DFT results

Formula & Space group & Theory & Result \\
\hline
Ni4Mg2In5Sn & P-42m & PET-OMat-S (machine-learned potential) & GH 32.70 GPa; polycrystalline Young's modulus (Hill) 85.13 GPa; Γ-point frequency of the computational cell's topmost phonon branch 231.7 cm^-1; energy of mixing ΔE_mix (reference states: Ni4Mg3In5 and Ni4In5Sn3, both in space group P-43m) -3.193 meV per atom; polycrystalline Poisson's ratio ν (Hill average) 0.302; isotropic aggregate VP 4.113 km s⁻¹ \\
AgCuCdSiSe4 & I-4 & DFT-PBEsol & GH 19.96 GPa; polycrystalline Young's modulus (Hill) 54.25 GPa; elastic stiffness coefficient c11 83.30 GPa; elastic stiffness coefficient c12 57.58 GPa; elastic stiffness coefficient c13 55.16 GPa \\
InAl2Bi3 & Imm2 & PET-OMat-S (machine-learned potential) & GH 18.29 GPa; polycrystalline Young's modulus (Hill) 46.77 GPa; polycrystalline Poisson's ratio ν (Hill average) 0.279; isotropic aggregate VP 3.109 km s⁻¹; S-wave velocity of the polycrystalline material 1.721 km s⁻¹; θD^el 173.4 K \\
K2Pd3Te4 & Fmmm & DFT-PBEsol & GH 7.15 GPa; polycrystalline Young's modulus (Hill) 19.06 GPa; Γ-point frequency of the computational cell's topmost phonon branch 219.7 cm^-1; polycrystalline Poisson's ratio ν (Hill average) 0.333; isotropic aggregate VP 2.219 km s⁻¹; S-wave velocity of the polycrystalline material 1.110 km s⁻¹ \\